Simulation summary

At the r²SCAN+SOC level, intermetallic ScPt2Sn (space group I4/mmm) shows an average DOS within approximately ±0.2 eV of the Fermi level of 0.483 states/eV per atom and an average electron speed at the Fermi level of 6.024 10⁵ m/s. At the r²SCAN+rVV10 level, the titanium nitride Ti4N (space group Cmmm) shows an average DOS within approximately ±0.2 eV of the Fermi level of 0.580 states/eV per atom.